| compound | symmetry | system | method | Ead (intact NH3, r2SCAN) [eV] |
|---|---|---|---|---|
| Mg2VO3 | P-3m1 | (10-12) facet | r2SCAN | -0.86 |
| Sc3SiS2 | Immm | (103) facet | r2SCAN | -0.94 |
| Mn2FeSn | Imm2 | (112) facet | r2SCAN | -0.63 |
| TiNbN2 | P4/mmm | (110) facet | r2SCAN | -0.91 |